{"formula": "orthorhombic tritantalum pentanitride", "case": "gallium on the tantalum site (Ga_Ta), on the 8f site with 6 N neighbours at a mean 2.09 Å", "xc": "HSE06", "zero-phonon energy for electron capture at a centre of charge +2 [eV]": 1.30, "reorganization energy for electron capture by the q = +2 defect [eV]": 0.80, "⟨ħω⟩ (e⁻ capture, initial q = +2) [meV]": 104, "classical electron capture barrier ΔEb (initial charge +2) [eV]": 0.08}
{"formula": "IGZO", "sg": "R3m", "case": "oxygen monovacancy (V_O), ordered model, (1 Zn + 3 In)-coordinated O site, neutral, 1e20 defects/cm³", "xc": "PBEsol (partly with r2SCAN force constants) + T-matrix and Boltzmann transport", "remark": "the same calculation in r2SCAN missed its lab check; the real, disordered material conducts heat much less well; a lower structure may have been missed; this charge state may not be the stable one", "⟨τph-def⁻¹⟩ at 0.5 THz [ns⁻¹]": 0.19, "⟨τph-def⁻¹⟩ at 1 THz [ns⁻¹]": 5.1, "⟨τph-def⁻¹⟩ at 1.5 THz [ns⁻¹]": 220, "⟨τph-def⁻¹⟩ at 2 THz [ns⁻¹]": 71, "⟨τph-def⁻¹⟩ at 3 THz [ns⁻¹]": 48, "⟨τph-def⁻¹⟩ at 4 THz [ns⁻¹]": 56}
{"formula": "isolated neutral B–Pd diatomic system", "case": "lowest electronic state found, the interaction energy over the bare nuclei's repulsion", "xc": "scalar-relativistic r2SCAN", "remark": "not checked against measurements", "screening function at an interatomic distance of 0.4 Å": 0.109, "screening function at an interatomic distance of 0.45 Å": 0.0887, "screening function at an interatomic distance of 0.5 Å": 0.0733, "screening function at an interatomic distance of 0.6 Å": 0.0510, "screening function at an interatomic distance of 0.7 Å": 0.0346, "screening function at an interatomic distance of 0.8 Å": 0.0222}
{"formula": "Si–Sn bond cleavage in SiF3-SnH3 (a cluster model of SiGeSn) by F⁻ in aqueous solution", "case": "3 further explicit waters, etchant at 1 mol/L, associative path", "xc": "ωB97M-V/SMD//B3LYP-D4", "remark": "this method missed its lab check", "ΔG of the first intermediate (adduct) vs. separated reactants at 25 °C [kJ/mol]": -21.6, "Gibbs free energy of TS2 (Si–O bond formation) relative to the separated reactants at 25 °C [kJ/mol]": -7.0, "Gibbs free energy change from the separated reactants to the second intermediate, an adduct, at 25 °C [kJ/mol]": -19.8, "Gibbs free energy change from the isolated reactants to transition state 3 (silicon–tin bond scission) at 25 °C [kJ/mol]": -8.1, "free-energy change for forming the third intermediate (cleaved bond, new group at the reaction centre) from the separated reactants at 25 °C [kJ/mol]": -21.2, "G(TS4) − G(separated reactants) at 25 °C (TS4 involving 2 H transfers) [kJ/mol]": -13.8}
{"formula": "a-InGaZnO (In:Ga:Zn = 2:1:1)", "case": "Ga atom (bonded to 4 O at 1.86 to 1.91 Å), defect-free, quenched sample 2", "xc": "r2SCAN", "remark": "such values missed their lab check; a learned potential made the glass", "⁷¹Ga quadrupole coupling C_Q (eQV_zz/h) [MHz]": 21.1, "EFG tensor asymmetry": 0.31}
{"formula": "bare TiN(100)", "case": "F atom (in C4F5; bonded to C; one of 4 alike) of reacted hexafluorobutadiene (split into C4F5 (on Ti) and F (on Ti)), coverage 0.86 per nm²", "xc": "r2SCAN on r2SCAN+rVV10 geometries", "remark": "other products may be lower; the hole is probably overscreened in this small cell; a charge-transfer final state, so the main line may lie higher", "Bader charge of F with the core hole (hole charge included) [e]": 0.04, "gain in QTAIM electron population of the adsorbate due to the core hole (exaggerates the charge transfer)": 0.56}
{"formula": "diamond (carbon)", "case": "Cl_i migration, path: the lowest for long-range travel, charge -1", "xc": "PBEsol", "remark": "a change of spin could lower the barrier; the same calculation in r2SCAN missed its lab check", "lowest eigenvalue of the saddle-point elastic dipole tensor relative to the orientation-averaged ground state (positive for lattice expansion) [eV]": -19.5, "intermediate principal value of the saddle-point elastic dipole tensor relative to the orientation-averaged ground state (positive = expansive) [eV]": 14.3, "max. principal value of the migration dipole tensor, transition state minus orientational average of the ground state (> 0 for expansion) [eV]": 15.1}
{"formula": "gaseous SiF2Cl2", "case": "name: dichlorodifluorosilane", "xc": "ωB97M-V//ωB97X-D3(BJ)", "Cl 3p character of the orbital vacated on vertical ionization [%]": 98, "root-mean-square radius of the orbital emptied on vertical ionisation [Å]": 2.0}
{"formula": "3C-SiC", "sg": "F-43m", "case": "Ti on C's site", "xc": "DD-RSH-CAM", "closest titanium–carbon distance, charge state 0 [Å]": 2.26, "Ti off-site displacement, q = 0 [Å]": 1.13}
{"formula": "α-quartz SiO2", "sg": "P3221", "case": "interstitial Li, charge 0, spin 1/2, about C1 symmetry, nucleus: O with 2 Si at 1.61 to 1.75 Å and 1 Li at 1.86 Å, 1.75 Å from the atom with the most spin", "xc": "HSE06", "remark": "this charge is never the stable one; its structure isn't quite that of the measured centre", "¹⁷O hyperfine coupling (Axx + Ayy + Azz)/3 [MHz]": -11.7, "oxygen-17 anisotropic hyperfine constant b, defined by A∥ = a + 2b [MHz]": -1.01, "eQV_zz/h at the ¹⁷O nucleus [MHz]": -5.22, "asymmetry parameter of the electric-field-gradient (EFG) tensor": 0.08, "Voronoi spin population of the atom [electrons]": 0.007, "s contribution to the site's PAW-sphere spin magnetisation [electrons]": 0.001}
{"formula": "aqueous oxidation of the Si-P bond of SiH2(OH)-PH2 (a cluster model of phosphorus-doped silicon) by peracetic acid", "case": "3 further explicit waters, etchant at 1 mol/L, an alternative to the lowest path found, multistep oxidation", "xc": "LC-ωPBE-D3(BJ)/SMD//B3LYP-D4", "remark": "this method missed its lab check", "largest free energy barrier at 25 °C measured from the reactants or any preceding minimum [kJ/mol]": 111.1}
{"formula": "SiHCH3/NiSi(111) with mixed Ni/Si termination", "xc": "rev-vdW-DF2", "shortest silicon-silicon bond from adsorbate to surface [Å]": 2.37, "d(C–H) in the adsorbate [Å]": 1.10, "d(C–Si) in the adsorbate [Å]": 1.88, "d(Si–H) in the adsorbate [Å]": 1.50}